* USn3 [Pm-3m], (111) surface: RPBE RPBE adsorption energy of H 0.46 eV, adsorption energy of CO calculated with the RPBE functional -0.80 eV, ΔE(*H) − ΔE(*CO) (GGA-RPBE) 1.26 eV
* SmCoC2 [No. 38], (100) slab: RPBE RPBE adsorption energy of H -0.61 eV, RPBE adsorption energy of N 0.24 eV, difference in energy of adsorption (H minus N) at the GGA-RPBE level -0.85 eV
* NiAs-type NiBi, (21-30) slab: RPBE RPBE adsorption energy of H -0.35 eV, RPBE adsorption energy of O 0.87 eV, difference in energy of adsorption (H minus O) at the GGA-RPBE level -1.21 eV
* LaIrSb [No. 62], (101) slab: RPBE RPBE adsorption energy of H -0.46 eV, adsorption energy of CH3 calculated with the RPBE functional 0.82 eV, ΔE(*H) − ΔE(*CH3) (GGA-RPBE) -1.28 eV
* Mg2ZrNi2 [I4/mmm], (001) surface: RPBE RPBE adsorption energy of H -0.08 eV, adsorption energy of CO calculated with the RPBE functional -0.64 eV, ΔE(*H) − ΔE(*CO) (GGA-RPBE) 0.56 eV
* EuPtSi [P213], (110) surface: RPBE RPBE adsorption energy of H -0.43 eV, adsorption energy of CH3 calculated with the RPBE functional 0.53 eV, ΔE(*H) − ΔE(*CH3) (GGA-RPBE) -0.96 eV
* Ni4SiP [No. 31], (120) slab: RPBE RPBE adsorption energy of H -0.35 eV
* ThCu2Ge2 [No. 139], (103) slab: RPBE RPBE adsorption energy of H 0.15 eV, adsorption energy of CH3 calculated with the RPBE functional 1.02 eV, ΔE(*H) − ΔE(*CH3) (GGA-RPBE) -0.87 eV
* MnP-type FeP [No. 62], (011) slab: RPBE RPBE adsorption energy of H -0.15 eV, RPBE adsorption energy of O 0.37 eV, difference in energy of adsorption (H minus O) at the GGA-RPBE level -0.52 eV
* NpPd2Si2 [I4/mmm], (101) surface: RPBE RPBE adsorption energy of H -0.44 eV, adsorption energy of CO calculated with the RPBE functional -1.41 eV, ΔE(*H) − ΔE(*CO) (GGA-RPBE) 0.97 eV
* HfVP [I4/mmm], (001) surface: RPBE RPBE adsorption energy of H -0.38 eV
* NpAs2 [No. 129], (001) slab: RPBE RPBE adsorption energy of H 0.02 eV
* MgIrSn [No. 216], (111) slab: RPBE RPBE adsorption energy of H -0.51 eV, adsorption energy of OH calculated with the RPBE functional -0.46 eV, ΔE(*H) − ΔE(*OH) (GGA-RPBE) -0.05 eV
* Co2NiGa3 [No. 11], (010) slab: RPBE RPBE adsorption energy of H -0.22 eV, adsorption energy of CH3 calculated with the RPBE functional 1.09 eV, ΔE(*H) − ΔE(*CH3) (GGA-RPBE) -1.31 eV
* PtPb2 [I4/mcm], (100) surface: RPBE RPBE adsorption energy of H 0.09 eV
* Li2Lu2Cu2P3 [No. 164], (0001) slab: RPBE RPBE adsorption energy of H 0.00 eV
* Ni2Ga [C2/m], (310) surface: RPBE RPBE adsorption energy of H -0.60 eV, adsorption energy of CH3 calculated with the RPBE functional 0.80 eV, ΔE(*H) − ΔE(*CH3) (GGA-RPBE) -1.40 eV
* HfZrGe2 [No. 31], (120) slab: RPBE RPBE adsorption energy of H -0.10 eV, RPBE adsorption energy of N -0.59 eV, difference in energy of adsorption (H minus N) at the GGA-RPBE level 0.50 eV
* PtPbBi [No. 198], (100) slab: RPBE RPBE adsorption energy of H 0.20 eV
* Ir2Ga2B [No. 71], (100) slab: RPBE RPBE adsorption energy of H -0.23 eV, RPBE adsorption energy of S -1.00 eV, difference in energy of adsorption (H minus S) at the GGA-RPBE level 0.77 eV
* C49 ZrSi2, (021) slab: RPBE RPBE adsorption energy of H -0.45 eV, RPBE adsorption energy of N -0.74 eV, difference in energy of adsorption (H minus N) at the GGA-RPBE level 0.30 eV
* CrFeP2 [Pmn21], (011) surface: RPBE RPBE adsorption energy of H -0.28 eV
* La3Ni2B2N3 [No. 139], (001) slab: RPBE RPBE adsorption energy of H -0.18 eV, adsorption energy of CH3 calculated with the RPBE functional 0.94 eV, ΔE(*H) − ΔE(*CH3) (GGA-RPBE) -1.12 eV
* Tm3Cu4Ge4 [No. 71], (121) slab: RPBE RPBE adsorption energy of H -0.30 eV, RPBE adsorption energy of N -0.24 eV, difference in energy of adsorption (H minus N) at the GGA-RPBE level -0.06 eV